hybrid DFT (HSE06) run on Mg3Ag2Ga9 in #12, (010) slab, film thickness 9.6 Å (remark: doubtful) finished: density of states N(E) averaged over approximately EF ± 0.2 eV = 0.330 states/eV per atom
hybrid DFT (HSE06) run on In5AlAsSb5 in #8, neutral antimony vacancy defect (site 3 of 5), cell size N_atoms = 36 finished: calculated width of the largest electronic gap close to EF = 0.527 eV, calculated ε(lowest unoccupied) − ε(highest occupied) = 0.000 eV
PET-OMat-S (machine-learned potential) run on BaMg2As2 in #139, (100) slab, film thickness 4.3 Å finished: surface energy per unit area = 0.5 J/m^2
DFT (r2SCAN) run on Co5Pd4Ni in P3m1, Pt substituting for Co (site 3 of 5), 20% Pt finished: a-axis lattice constant = 2.670 Å, c-axis length = 21.30 Å, doped-site bond distance d_avg, averaged over the 12 nearest neighbours = 2.718 Å, ΔV_atom/V_atom = 3.969 %